AlTaN2O [No. 69] | DFT-PBEsol | density 7.081 g cm⁻³ | nearest-neighbor distance averaged over all atoms 1.969 Å | lattice parameter a 7.587 Å | unit-cell parameter b 7.726 Å | unit-cell edge length c 8.064 Å | average Al-site bond length (8 nearest neighbors) 2.576 Å